DFT results

Compound; Symmetry; System; Functional; Remark; Result
O vacancy with added H near the amorphous SiO2/amorphous InGaZnO4 interface (model 2); -; distance from interface 2 into the amorphous InGaZnO4: 1.3 Å; r2SCAN meta-GGA; "one site in one model; a lower structure may be missing; the passivant doesn't stay bonded at the defect; its depth differs with its charge; not checked against measurements"; "binding energy (positive if bound) relative to interstitial H 5.0 Å into the amorphous InGaZnO4, Fermi level at the VBM of amorphous InGaZnO4 0.86 eV; H binding energy relative to interstitial H 5.0 Å into a-InGaZnO4, positive if bound, EF at the CBM of a-InGaZnO4 0.86 eV"
amorphous 3:1:2 indium-gallium-zinc oxide; -; hydroxyl's H at interstitial H (charge +1); HSE06 on r2SCAN geometries; "such values missed their lab check, which had only other elements; a learned potential made the glass; some sites aren't minima in HSE06; some sites include a lasting rearrangement of the glass"; "avg. absolute ²H QCC (C_Q, 22 sites) 0.243 MHz; lower end of the range of ²H C_Q magnitudes at 22 sites 0.104 MHz; maximum magnitude of the ²H quadrupolar coupling constant C_Q over 22 sites 0.306 MHz; site-to-site variation in the absolute ²H quadrupole coupling constant C_Q (1σ, 22 sites) 0.049 MHz; size of the quadrupole coupling C_Q of ²H (mean over the 3 sites where its O is bonded to 2 In) 0.247 MHz; ²H nuclear quadrupole coupling constant C_Q for H on O coordinated to 2 In and 1 Zn (mean absolute value, 7 sites) 0.246 MHz"
diamond cubic Si; Fd-3m; pair made of O in an interstitial position and a single vacancy (O_i–V_Si), charge -1, spin 1/2, about C2v symmetry, nucleus: Si with 4 Si at 2.36 to 2.37 Å, 6.08 Å from the atom with the most spin, mean of 2 alike; PBEsol on HSE06 geometries; the isotropic part lacks core polarization; "isotropic hyperfine interaction with the ²⁹Si nucleus -12.6 MHz; ²⁹Si anisotropic hyperfine parameter b (with A∥ = a + 2b) -1.39 MHz"
monoclinic InGaZnO4; P2/m; pair made of H in an interstitial position and F in an interstitial position (H_i–F_i), Ga and Zn ordered in rows, charge +1, spin 1/2, about C1 symmetry, nucleus: Ga with 5 O at 1.88 to 2.07 Å, 1.91 Å from the atom with the most spin; r2SCAN on HSE06 geometries; a lower, rearranged state exists; "CQ(⁶⁹Ga) 11.9 MHz; integrated spin magnetization in the atom's Voronoi volume -0.010 electrons"
freestanding (110)-oriented HfO2 thin film 8 cation layers thick, cut from the ferroelectric orthorhombic Pca2_1 phase; -; polar axis ∥ c, 1 O_ads (peroxide)/36 Å² on each face; r2SCAN+rVV10; "not checked against measurements; rough"; E(triplet) − E(singlet) 3.5 eV
hydroxyl-terminated α-Al2O3(0001) at a bridging OH coverage of 15.3 nm⁻²; -; "surface O atom (bonded to H and 2 Al, and to Si of the adsorbate; donating 2 H bonds to O; 0.1 Å above the adsorbate-free surface's top heavy atom) beside intact adsorbed SiF2, adsorbate coverage of 0.73 per nm²"; PBEsol ΔSCF on r2SCAN+rVV10 geometries; its lab check passed, but had no case like this; "O 1s XPS peak position on a binding-energy scale zeroed at the adsorbate-free surface's vacuum level and calibrated with one measured line 536.66 eV; binding energy offset of the oxygen 1s photoemission peak from the substrate's own peak 2.32 eV"
rock-salt MgO; -; diffusion of interstitial Ga, path: the lowest for long-range travel, charge +1; HSE06 hybrid DFT; "a rival form or path lies close; not checked against measurements"; "migration volume ΔVm = ∂Em/∂P 3.0 Å³; lowest slope of migration energy vs. tensile biaxial strain in the (001) plane among hop orientations -217 meV/%; rate of change of the diffusion barrier with equibiaxial tensile strain in the (001) plane, highest value over orientations 44 meV/%; lowest (signed) strain coefficient of the migration energy among orientations, under uniaxial tension along [110] -158 meV/%; (∂Em/∂ε)_max over orientations, uniaxial stress along [110], tension positive 21 meV/%"
chlorine loss from adsorbed SiCl3 (SiCl3* → SiCl2* + Cl*) on the Mo/Si-terminated (110) slab of tetragonal MoSi2; -; -; harmonic transition-state theory on rev-vdW-DF2; this method missed its lab check on barriers; "log10(kf/s⁻¹) at 200 °C 12.5; log10(kf/s⁻¹) at 300 °C 12.6; log10(kf/s⁻¹) at 400 °C 12.7; 300 °C reverse rate constant per site at unit coverages, log10(k/s⁻¹) 11.5"
adsorbed cyclic C(CHCH3)CHCHCHCH on the NiSi(111) surface exposing both Ni and Si; -; -; detailed balance with unit sticking on rev-vdW-DF2; this method missed its lab check on binding energies; "common logarithm of the desorption rate coefficient k_des in s⁻¹ at 200 °C -5.8; common logarithm of the desorption rate coefficient k_des in s⁻¹ at 300 °C -1.5; common logarithm of the desorption rate coefficient k_des in s⁻¹ at 400 °C 1.5"
monoclinic HfZrO4; Pc; La dopant on a Zr site (La_Zr), polar orthorhombic phase, Hf and Zr in alternate (001) planes, charge +1, spin 1, about C1 symmetry, nucleus: La with 8 O at 2.29 to 3.00 Å, part of the defect, 4.72 Å from the atom with the most spin; PBEsol on HSE06 geometries; "a lower, rearranged state exists; the defect's images may have set the spin's place; the isotropic part lacks core polarization"; "¹³⁹La Fermi contact hyperfine coupling 38.3 MHz; anisotropic ¹³⁹La hyperfine coupling constant b (A∥ = a + 2b) 22.9 MHz"
bare Mo(110); -; "reaction MoCl5 → MoCl4* + Cl* at a full inhibitor layer of diethyl disulfide (bound by Et2S2 → 2 C2H5S*; 2.6 per nm²), less one molecule per cell,, 1.54 nm² cell, gas at 10 Pa"; transition-state theory on rev-vdW-DF2//r2SCAN+rVV10; "not checked against measurements; an unconfirmed saddle; the inhibitors move aside, over an unknown barrier; the product can fall back, so it assumes a further step that takes 1 s; with estimated vibrations"; "log10 of the net turnover frequency in s⁻¹ at 250 °C, neglecting competing reactions 1.1; log10 of the net turnover frequency in s⁻¹ at 400 °C, neglecting competing reactions 0.8; log10 of the net turnover frequency in s⁻¹ at 550 °C, neglecting competing reactions 0.7"
Σ3 (22-1)/(001)[1-10] asymmetric tilt grain boundary in fcc Ag; -; -; r2SCAN + Landauer transport; this method missed its lab check; "areal resistance 0.124 fΩ m²; average probability that an electron coming from the (22-1) grain is reflected 11.0 %; average probability that an electron coming from the (001) grain is reflected 8.48 %; area-normalized Landauer conductance 0.7841 ×10¹⁵ S/m²"
H_i in a-In-Zn-O (In:Zn = 1:5); -; q = -1, O–H group with O–Zn = 2.01, 2.05, 2.05 Å and H···O = 1.67 Å to the next O; r2SCAN meta-GGA; "a learned potential made the glass; this method's wavenumbers just missed their lab check"; "harmonic O–H stretch wavenumber 2963 1/cm; O–H bond length 1.002 Å; H Bader charge 0.61 e"
amorphous 3:1:1 indium-gallium-zinc oxide; -; "Ga atom (neighbours O at 1.88, 1.92, 1.96 and 1.97 Å; H at 1.86 Å; nearest metal In at 3.01 Å; 1.86 Å from the defect) at an O vacancy holding one H (charge +1; as H on metal; the missing O was bonded to 3 In and 1 Ga; nearest metals Ga at 2.0 Å, In at 2.3 Å, In at 2.4 Å, In at 2.5 Å and In at 2.9 Å)"; r2SCAN ΔSCF; "not checked against measurements; a learned potential made the glass; without the cell's charged background, about 0.2 eV higher per unit of positive charge"; Ga 2p core-level shift (CLS) from the mean Ga binding energy in the pristine film 0.29 eV
Pca21-phase ZrO2 with tin on 6.25% of its cation sites and charge-uncompensated vacancies on 1.56% of its O sites; -; σ = 0, Zr30Sn2O63 SQS (one configuration), homogeneous P reversal through Pbcm, O anions traversing the metal planes; r2SCAN+rVV10; -; "mean anion displacement relative to the cations 0.701 Å; effective charge per anion over the polarisation reversal path -2.06 e"
decomposition of adsorbed hexafluoroacetylacetonate to adsorbed CF3C(O)CC(CF3)O and adsorbed H on Rh(111); -; hfac: hexafluoroacetylacetonate; rev-vdW-DF2; not checked against measurements; ΔEr (each adsorbed species calculated separately) 0.19 eV